We ran RPBE on rescaled rev-vdW-DF2 geometries on N penetration into Ru(10-11) (1.5 × 10¹⁴ N atoms/cm², from the preferred adsorption site to the preferred site up to 2.15 Å below the surface) (remark: the same calculation in rev-vdW-DF2 missed its lab check) and found that its ZPE-uncorrected overall barrier is 2.22 eV.

When the etch step (*Ge)2(*GeH)GeH + F2(g) → (*Ge)2(*GeH)GeF + HF(g) (F2 replacing H) on (100) germanium with a 2×1 dimer reconstruction and every dimer atom singly H-terminated (1.28 nm² slab model) is calculated with RPBE//r2SCAN+rVV10 (remark: r2SCAN+rVV10 missed its lab check on barriers; a lower path may exist; for an etchant aimed at that atom, though a free one may go elsewhere; no saddle was found; the molecule's second half may instead land elsewhere or escape), the maximum energy increase from any state to any later state along the reaction path, counting desorption is 0.00 eV.

When inward O transport at the ε-TaN(10-11) surface terminated by N (most weakly bound atom of a 9.5 atoms/nm² O adlayer (8 per cell), the rest remaining adsorbed, from its most stable subsurface site within 2.15 Å of the surface to its most stable site at a depth of 2.15–4.3 Å) is calculated with RPBE on rescaled rev-vdW-DF2 geometries (remark: not checked against measurements; the layer reconstructs the surface, and other reconstructions may be lower; a whole plane shifted sideways, so it may depend on the slab's size; the saddle leads to a state with a displaced host atom), the ZPE-uncorrected overall barrier is 2.21 eV.

We ran RPBE//r2SCAN+rVV10 on the ligand transfer F* + SiCl(CH3)3 → Cl* + SiF(CH3)3, which hands Cl to a top Zn atom (originally bonded to 5 F) on (110) ZnF2 (A = 1.65 nm² per surface cell) (remark: r2SCAN+rVV10 missed its lab check on barriers; a more strongly bound state lies off this path) and found that its highest overall barrier between any state and a later state, with the desorption step counted is 1.01 eV.

When outward migration of hydrogen at Cu(100) (H adlayer at 15.4 at./nm² (9 at./cell), only the most weakly held atom starting below the surface, from its energetically preferred site within a depth of 2.15 Å to its preferred surface site) is calculated with r2SCAN+rVV10 on rescaled rev-vdW-DF2 geometries (remark: not checked against measurements; a host atom moved far off its site; metastable, as a structure with another adatom moved lies lower; the saddle leads to a state with another adatom moved), the ZPE-uncorrected overall barrier is 0.38 eV.

When the ligand transfer F* + Si(CH3)4 → CH3* + SiF(CH3)3, which hands CH3 to a top Al atom (originally bonded to 5 F) on α-AlF3(11-20) (1.39 nm² cell) is calculated with r2SCAN+rVV10 (remark: this method missed its lab check on barriers; a more strongly bound state lies off this path), the highest overall barrier between any state and a later state, with the desorption step counted is 1.09 eV.

When the reaction O-H* + GeF4 → O-GeF3* + HF (first ligand exchange) on hydroxylated α-Al2O3 (0001) with a bridging OH density of 15.3 nm⁻² (lateral cell size 1.37 nm²) is calculated with HSE06-D3(BJ)//r2SCAN+rVV10 (remark: r2SCAN+rVV10 missed its lab check on barriers; the path ends above the lowest product, and the step's own rise may be far lower), the overall barrier height including desorption, max(E_j − E_i) over all states i and later states j is 0.99 eV.

We ran RPBE//r2SCAN+rVV10 on the reaction SiH3(g) + H* → SiH4(g) (abstraction by a radical) at a surface Sn atom next to Ge on Ge(001) surface with a 2×1 surface unit cell and H termination (lateral cell area of 2.56 nm²) (remark: r2SCAN+rVV10 missed its lab check on barriers; no saddle was found) and found that its energetic span δE, max(E_j − E_i) with state j after state i, desorption included is 0.00 eV.

We ran BEEF-vdW on rescaled rev-vdW-DF2 geometries on F penetration into Mo(111) (5.8 at./nm² of adsorbed F (3 per simulation cell), surface-to-subsurface migration of the weakest-bound atom between its most stable sites, final depth up to 2.15 Å, others as surface spectators) (remark: not checked against measurements; metastable, as a structure with another adatom moved lies lower; a lower route may have been missed) and found that its ZPE-uncorrected overall barrier is 5.70 eV.

When bulkward diffusion of O at tetragonal-phase MoSi2(110) (Mo/Si termination) (1.9 × 10¹⁴ O atoms/cm², from the preferred adsorption site to the preferred site up to 2.15 Å below the surface) is calculated with r2SCAN+rVV10 on rescaled rev-vdW-DF2 geometries (remark: not checked against measurements), the ZPE-uncorrected overall barrier is 2.46 eV.

When outward migration of hydrogen at Pd(111) (adsorbed hydrogen at 10.1 atoms per nm² (6 per cell), only the most loosely bound atom below the surface, moving from its most favorable site between 2.15 and 4.3 Å deep to the most favorable one at most 2.15 Å deep) is calculated with rev-vdW-DF2 (remark: not checked against measurements), the ZPE-uncorrected overall barrier is 0.17 eV, the barrier zero-point correction ΔZPE is 0.11 eV and the pre-exponential factor at 300 °C is 2.3e+12 s⁻¹.

We ran r2SCAN+rVV10 on the reaction O-H* + SiH(NMe2)3 → O-SiH(NMe2)2* + HNMe2 (first ligand exchange) on hydroxylated wurtzite ZnO(0001) with 5.6 bridging OH/nm² (lateral cell area of 1.08 nm²) (remark: this method missed its lab check on barriers; a higher saddle may lie on the way; a more strongly bound state lies off this path; the path ends above the lowest product, and the step's own rise may be far lower; the polar slab has an unscreened field) and found that its energetic span δE, max(E_j − E_i) with state j after state i, desorption included is 1.34 eV.